First-principles data

formula	space group	case	experiment	method	remark	work function φ [eV]
VTiSi4(110) slab	F222	8.1 Å thick layer	-	PBE	-	4.13
TiHf2N3(001) slab	Immm	9.4 Å thick layer	-	PBEsol	-	3.49
Cu	-	(001)-oriented film, ~11 Å thick	-	rSCAN	-	4.66
MoP2(100) slab	C2/m	3.7 Å thick layer	-	PBE	-	4.56
body-centered cubic W(111) slab	-	4.6 Å thick layer	work function = 4.3 eV (single crystal, (111) face, thermionic emission)	r2SCAN	-	3.98
Co2Fe3	-	(0001)-oriented film, roughly 8 Å in thickness, corresponding to a {111} face of the cubic parent	-	r2SCAN	-	4.43
TaHfTe4	P2/m	freestanding sheet, number of layers: 2	-	r2SCAN+D3(BJ)	-	4.56
hexagonal Pd2Si(10-10) slab	-	11.2 Å thick layer	Pd2Si (P-62m): work function = 5.1 eV	PBEsol	-	4.84
Ta2PdSe5	-	neutral vacant palladium site in a sheet, periodic cell with 32 atoms	-	HSE06	doubtful: this k-mesh is coarse for a metal	5.31
La2CCl(11-20) slab	R-3m	7.6 Å thick layer	-	PBEsol	-	2.44
Sn2Ge2Se5O3	-	freestanding sheet	-	PBEsol	-	5.27
TiTaS2Se2	C2/m	freestanding sheet, 1L nanosheet	-	LDA	-	5.33
RbCs2(010) slab	Fmmm	11.3 Å thick layer	-	PBEsol	-	2.11
Co2MnSi	-	(110)-oriented film, ~8 Å thick	-	optB86b-vdW	-	4.98
NbSeTe	P63mc	freestanding sheet, number of layers: 5	-	PBE	doubtful	5.23
AlHf(11-20) slab	P-6m2	10.7 Å thick layer	-	PBE	-	3.31
CuAl2(100) slab	C2/m	20.1 Å thick layer	-	r2SCAN	-	4.27
PtZrSi2(100) slab	Pmn21	6.1 Å thick layer	-	BLYP	-	3.94
NaCl-type BiY(001) slab	-	9.4 Å thick layer	-	WC	-	3.88
NbSe2	-	substitutional arsenic impurity at the selenium site in a sheet, 12.5% As-doped, at an in-plane biaxial strain of -0.75%	-	r2SCAN	doubtful	5.52
rock-salt HfC(001) slab	Fm-3m	11.5 Å thick layer	HfC (Fm-3m): work function = 3.4 eV	PBE	-	4.28
Ge3Si2C3(11-20) slab	P3m1	8.2 Å thick layer	-	PBEsol	-	4.64
Zn2MgTe3	-	(100)-oriented film, slab thickness ca. 11 Å, Miller indices {110} in the underlying cubic lattice, O substitution at the outermost Te positions	-	PBEsol	-	4.37
ZnCu2(100) slab	C2/m	7.9 Å thick layer	-	PBE	-	4.19
TaCrO4(100) slab	Cmmm	9.8 Å thick layer	-	PBE	-	4.97
GaBAsSb(11-20) slab	R3m	5.7 Å thick layer	-	PBE+D3(BJ)	-	4.92
Cr2WNbN2(100) slab	P4/nmm	4.5 Å thick layer	-	PBE	doubtful	4.26
half-Heusler CoZrSb(110) slab	-	6.5 Å thick layer	-	r2SCAN	-	3.97
CoMn(11-20) slab	P-6m2	4.9 Å thick layer	-	LDA	doubtful	4.18
CoMnV2Sb2(11-20) slab	R3m	6.2 Å thick layer	-	LDA	doubtful	4.30
IrPtSi2	Pmn21	(100) surface, 3.5 Å film	-	vdW-DF-cx	-	4.79
BiSb3Te6	-	neutral tellurium-on-antimony antisite defect (site 1 of 3) in a sheet, periodic cell with 20 atoms	-	AM05	-	4.45